First-principles data

[PET-MAD-S 1.6 (machine-learned potential)] BiTe3 (P4/mmm, No. 123) (remark: without LO-TO splitting): highest zone-center phonon frequency = 119 cm⁻¹